Relaxed structures from a DFT study of the aqueous oxidation of the Si-Si bond of Si(OH)3-Si(SiH3)2GeH3 (a cluster model of SiGe) by HO2⁻; 3 further explicit waters, multistep oxidation

They can include metastable forms and fragments. Learned potentials proposed many of the starting structures.

The reactants' complex (1 Ge, 19 H, 8 O and 4 Si atoms, charge -1, singlet), relaxed in B3LYP-D4 in a continuum of water:
32
pbc="F F F"
O 1.494 1.971 -0.684
Si 1.475 0.488 0.068
O 2.859 0.375 0.993
O 1.46 -0.711 -0.989
Si -0.367 0.443 1.528
Si -0.571 -1.684 2.481
Si -0.116 2.012 3.248
Ge -2.418 0.945 0.396
O 1.729 0.088 -3.453
O 1.028 1.348 -3.348
O 2.096 -3.159 -0.094
O -0.844 -1.731 -1.833
O -1.477 0.425 -3.354
H 1.311 1.92 -1.652
H 3.001 1.045 1.679
H 0.065 1.068 -3.392
H -0.823 -2.702 1.425
H 0.67 -2.07 3.205
H -1.7 -1.747 3.45
H -0.069 3.395 2.698
H -1.245 1.945 4.215
H 1.147 1.781 4.003
H -3.036 -0.318 -0.243
H -3.462 1.528 1.375
H -2.198 1.984 -0.725
H 1.864 -2.247 -0.424
H 0.01 -1.365 -1.456
H 1.24 -3.586 0.055
H 1.676 -0.269 -2.501
H -1.445 -1.803 -1.076
H -2.023 1.013 -2.809
H -1.329 -0.38 -2.787

The products' complex (1 Ge, 19 H, 8 O and 4 Si atoms, charge -1, singlet), relaxed in B3LYP-D4 in a continuum of water:
32
pbc="F F F"
O -2.063 2.169 -0.853
Si -1.528 0.986 0.168
O -0.374 1.431 1.167
O -2.919 0.484 0.895
Si 0.331 -1.215 -1.021
Si 1.523 -1.557 0.976
Si -0.415 -3.291 -1.828
Ge 1.811 -0.264 -2.66
O -0.998 -0.256 -0.808
O 0.134 3.226 -2.154
O -0.343 0.721 3.655
O -2.464 -0.908 3.218
O 1.661 2.58 0.017
H -1.347 2.591 -1.387
H 0.906 2.104 0.498
H -2.816 -0.042 1.725
H 2.467 -2.691 0.764
H 2.323 -0.374 1.384
H 0.612 -1.925 2.092
H 0.746 -4.193 -2.058
H -1.334 -3.95 -0.86
H -1.144 -3.132 -3.117
H 2.564 -1.375 -3.426
H 1.015 0.564 -3.694
H 2.875 0.664 -2.034
H 0.38 2.623 -2.873
H 0.485 0.244 3.814
H -0.313 1.001 2.677
H -1.682 -0.361 3.5
H -3.141 -0.753 3.894
H 0.774 3.019 -1.423
H 2.274 1.878 -0.249

An intermediate (1 Ge, 19 H, 8 O and 4 Si atoms, charge -1, singlet), relaxed in B3LYP-D4 in a continuum of water:
32
pbc="F F F"
O 2.063 -1.453 -0.273
Si 0.308 -1.425 -0.087
O 0.331 -2.9 0.729
O 0.11 -1.446 -1.77
Si 0.343 0.663 1.061
Si 2.316 0.892 2.305
Si -1.426 1.034 2.549
Ge 0.369 2.526 -0.446
O -1.496 -1.244 0.136
O -2.297 -2.416 -0.256
O -2.357 -1.505 -2.92
O -3.037 0.612 -1.17
O 3.453 0.275 -1.822
H 2.551 -1.774 0.498
H -0.553 -3.219 0.964
H 0.936 -1.584 -2.256
H 2.573 -0.317 3.138
H 3.501 1.083 1.425
H 2.254 2.059 3.229
H -2.712 1.297 1.85
H -1.162 2.203 3.436
H -1.627 -0.147 3.435
H 1.655 2.562 -1.304
H 0.305 3.872 0.314
H -0.82 2.51 -1.434
H -2.439 -2.258 -1.22
H -1.403 -1.459 -2.673
H -2.72 -0.674 -2.547
H -2.517 1.417 -1.319
H -2.448 0.037 -0.621
H 2.948 -0.345 -1.236
H 2.999 1.125 -1.713
